First-principles data

Compound	Symmetry	Case	Functional	Remark	Highest Γ-point phonon frequency [cm^-1]
AgGaCl3Br	P1	ε_[100] = +1%, uniaxial	PET-OMAD-S (machine-learned potential)	without LO-TO splitting	351
Na2TlInBr4	P2/m	-	MACE-MPA-0 (machine-learned potential)	without LO-TO splitting	141
LaScGa4	P6/mmm	-	DFT-PBEsol	without LO-TO splitting	229
Ca2Al2Se5	Ima2	-	DFT-r2SCAN	without LO-TO splitting	368
Cd2Si2P3As	C2	-	DFT-PBEsol	without LO-TO splitting	473
Ba2GaO3Br	P4/nmm	-	DFT-r2SCAN	without LO-TO splitting	607
Pb3SnO6	R-3	+1% uniaxial strain along [11-20]	DFT-PBEsol	without LO-TO splitting	631
Sc4BiSb3Se4	I4mm	-	DFT-PBEsol	without LO-TO splitting	251
LiYCl4	C2/m	-	vdW-DF-cx	without LO-TO splitting	334
CaPdRuSi2	I-4m2	-	DFT-r2SCAN	without LO-TO splitting	406
Hg3Zn3S2Te4	P3m1	-	DFT-r2SCAN	without LO-TO splitting	309
Rb4IrO4	C2/m	on the lattice of Cs4IrO4	DFT-r2SCAN	without LO-TO splitting	676
CaO3	Aea2	under biaxial strain of +1.5% in the (001) plane, other dimensions fixed	DFT-PBEsol	without LO-TO splitting	921
TaRuFe4	F-43m	-	DFT-PBEsol	without LO-TO splitting	398
Ga2AlP2As	Cm	ε_[100] = -0.8%, uniaxial	DFT-r2SCAN	without LO-TO splitting	440
BaCu2Al	R-3m	ε_[0001] = +1.5%, uniaxial	DFT-PBEsol	without LO-TO splitting	324